Relaxed structures from a DFT study of these cases:
- the reaction Hf(acac)3* + F* + Hacac(g) → Hf(acac)4* + HF(g) at a top Hf atom (originally bonded to 6 F) on amorphous HfOF2
- the reaction Hf(acac)4* → Hf vacancy + Hf(acac)4(g) at a top Hf atom (originally bonded to 6 F) on amorphous HfOF2
- the reaction Hf* + 4 F* → Hf vacancy + HfF4(g) at a top Hf atom (originally bonded to 6 F) on amorphous HfOF2
- the reaction Hf* + 4 F* + 4 Hacac(g) → Hf vacancy + Hf(acac)4(g) + 4 HF(g) at a top Hf atom (originally bonded to 6 F) on amorphous HfOF2
- the reaction Hf(acac)3* + F* + Sn(acac)2(g) → Hf(acac)4* + SnF(acac)(g) at a top Hf atom (originally bonded to 6 F) on amorphous HfOF2
- the reaction Hf* + 4 F* + 4 Sn(acac)2(g) → Hf vacancy + Hf(acac)4(g) + 4 SnF(acac)(g) at a top Hf atom (originally bonded to 6 F) on amorphous HfOF2
- a top Hf atom (originally bonded to 6 F) carrying 3 acac (the surface has 3 F fewer) on amorphous HfOF2
- a top Hf atom (originally bonded to 6 F) carrying 4 acac (the surface has 4 F fewer) on amorphous HfOF2

They can include metastable forms and reference structures, such as a clean host or a free molecule. Learned potentials proposed many of the starting structures, and made any amorphous part.

A slab (C20F48H28Hf26O34), relaxed in r2SCAN+rVV10 with the first 36 atoms held:
156
Lattice="11.8 0 0 0 11.8 0 0 0 32.5" pbc="T T F"
F 8.302 3.018 6
F 3.425 2.494 6.614
F 1.346 1.052 7.099
F 0.21 4.776 7.08
F 6.943 0.965 7.198
F 10.165 1.207 7.404
F 5.303 10.45 7.397
O 11.278 10.572 7.471
O 2.032 9.123 7.688
Hf 8.49 2.426 7.787
F 11.496 7.227 7.981
Hf 2.991 1.745 8.289
F 5.58 5.36 8.307
F 3.144 11.524 8.331
F 10.253 3.521 8.374
Hf 11.736 0.439 8.486
Hf 0.27 9.194 8.462
Hf 3.799 9.376 8.499
O 4.122 7.472 8.623
O 7.626 3.801 8.783
Hf 11.379 5.32 8.775
F 4.939 1.356 8.904
F 7.758 10.149 8.856
Hf 6.371 11.631 8.862
F 3.465 3.66 9.016
F 1.748 5.72 8.99
F 9.46 5.774 9.131
O 8.056 1.02 9.328
O 1.35 1.747 9.431
Hf 3.831 5.732 9.371
F 10.28 8.85 9.618
Hf 7.201 5.455 9.745
O 7.505 7.398 9.68
O 0.691 10.729 9.743
O 5.174 10.18 9.813
O 10.751 1.074 10.111
F 0.039 4.174 10.331
F 2.794 9.278 10.301
F 11.473 6.608 10.509
Hf 8.424 8.899 10.474
O 5.406 5.444 10.726
F 6.361 0.129 10.91
F 9.15 10.892 10.974
Hf 8.919 1.107 11.134
Hf 0.308 2.297 11.164
F 3.173 6.351 11.188
F 3.471 11.629 11.187
F 7.3 2.482 11.406
F 9.909 2.854 11.451
O 2.077 3.144 11.612
F 8.02 5.141 11.55
F 4.918 8.139 11.689
Hf 1.643 10.472 11.704
O 0.555 8.814 11.783
O 7.09 9.547 11.848
Hf 5.11 10.349 11.896
O 0.9 0.572 12.016
F 4.732 2.542 12.032
O 9.268 8.169 12.168
Hf 11.202 7.38 12.369
Hf 4.947 6.245 12.548
F 10.232 0.553 12.915
F 7.848 0.698 12.912
O 10.139 5.543 12.948
O 3.33 9.917 12.893
F 5.377 0.283 13.152
Hf 3.095 3.019 13.182
F 6.169 4.383 13.169
O 6.782 6.833 13.217
Hf 6.43 2.158 13.302
O 11.709 2.731 13.262
O 0.815 6.07 13.263
O 3.603 4.948 13.386
F 8.277 3.268 13.548
Hf 7.571 8.691 13.624
Hf 8.193 5.322 13.707
O 0.833 10.614 13.741
Hf 0.157 0.723 13.93
O 5.72 9.475 13.928
F 2.213 1.384 14.103
Hf 11.451 4.562 14.056
O 4.05 7.232 14.135
F 11.212 8.284 14.263
F 8.679 10.281 14.421
F 4.682 2.517 14.453
F 8.807 7.161 14.542
F 1.761 3.923 14.608
Hf 2.386 6.116 14.665
Hf 3.86 9.143 14.695
F 6.921 1.881 15.121
O 1.941 8.08 15.131
F 9.812 4.506 15.199
F 10.862 11.051 15.316
F 7.324 5.047 15.415
Hf 0.618 9.512 15.409
H 4.717 0.236 15.606
F 2.501 10.532 15.551
F 0.419 5.578 15.696
O 0.158 1.513 15.838
H 5.895 6.928 16.143
O 7.684 8.84 16.124
O 9.238 1.006 16.333
F 3.031 5.588 16.407
O 7.021 11.35 16.378
F 4.546 9.22 16.532
Hf 9.003 10.722 16.468
O 10.337 8.937 16.588
C 4.842 0.389 16.676
H 5.01 1.464 16.797
H 7.715 3.309 16.829
C 0.052 2.221 16.896
C 7.686 7.811 16.897
H 1.688 3.586 17.014
C 9.367 2.038 17.072
C 6.41 7.075 17.092
H 3.944 0.093 17.213
C 6.044 11.472 17.172
H 0.361 7.214 17.292
C 10.11 7.882 17.314
H 2.084 1.921 17.416
C 10.615 2.581 17.424
O 0.964 9.781 17.409
C 1.321 2.692 17.529
C 8.135 2.676 17.62
H 6.564 6.109 17.562
C 8.841 7.384 17.561
H 5.751 7.707 17.695
H 7.382 1.926 17.862
C 11.288 7.214 17.942
O 10.581 11.221 17.859
H 10.617 3.341 18.194
H 11.059 6.185 18.21
H 8.768 6.496 18.173
H 3.379 9.681 18.334
O 8.328 10.255 18.389
H 8.355 3.299 18.487
C 6.092 10.989 18.497
H 1.181 2.938 18.58
C 1.321 10.153 18.575
H 11.547 7.774 18.847
C 7.2 10.349 19.009
C 11.061 11.446 18.995
C 2.593 9.556 19.084
H 5.201 11.063 19.103
H 2.454 8.475 19.186
C 0.55 11.002 19.363
H 9.317 0.754 19.587
C 10.239 0.378 20.024
H 2.892 9.972 20.045
H 7.436 8.649 20.243
H 0.916 11.257 20.348
H 10.811 1.205 20.448
C 7.171 9.703 20.358
H 6.196 9.785 20.833
H 9.996 11.497 20.844
H 7.93 10.153 21.002
